With r²SCAN, we obtain for Hf$_2$S$_3$ (hafnium sulfide) in C2/m a calculated density of 7.61 g/cc, a decomposition energy (negative if stable) of 5 meV/atom, a cohesive energy per atom of 6.08 eV/atom and a DOS(E$_F$) of 0.40 per eV per atom.

Calculations on Ni$_5$Sb$_2$ (nickel antimonide) in C2/m with r²SCAN yield a magnetization M of 0.00 Bohr magnetons per atom.

Calculations on Li2HgGeSe4 in I-42m with r²SCAN yield a ΔE$_f$ of -0.76 eV/atom.

Calculations on ZrTi$_3$C$_2$ (zirconium titanium carbide) in P$\bar{3}$m1 with r²SCAN yield a V/N of 14.4 A^3/atom.

With r²SCAN+rVV10, we obtain for CuGaTeS (2 0 $\bar{1}$) in Cc a surface energy γ of 0.56 J m⁻².

With r²SCAN, we obtain for the (100) surface of Sr3InP3 in Pnma a surface energy γ of 0.49 J m⁻².

Calculations on Mg$_4$Te$_3$Se in P$\bar{4}$m2 with diffusion Monte Carlo on cohesion (with LDA's fixed nodes, against r²SCAN) yield a DMC correction to the cohesive energy of 0.04 eV/atom.

Calculations on intermetallic Ho$_2$Fe$_3$Al (21$\bar{3}$1) in R$\bar{3}$m with r²SCAN yield a surface energy γ of 1.62 J m⁻².